Computed values

Ti$_{2}$Sn in Cmcm, Ga$_{Sn}$ defect, substitution level 1/12 | PBEsol | DOS near E$_{F}$ (about ±0.4 eV) 1.084 states/eV per atom
hexagonal Pd$_{2}$Ge, Pb$_{Pd}$ defect (11-fold site), 5.56% Pb doping | r2SCAN | DOS near E$_{F}$ (about ±0.4 eV) 0.248 states/eV per atom